Calculated properties

1. Cu on the Si site at the (112)[1-10] symmetric tilt grain boundary in C11b WSi2, Si-site substitution, d = 1.1 Å from the GB plane, GB area per solute 0.82 nm²: r²SCAN (remark: not checked against measurements) energy of the segregated solute minus that of the solute on a substitutional site in bulk WSi2 -0.51 eV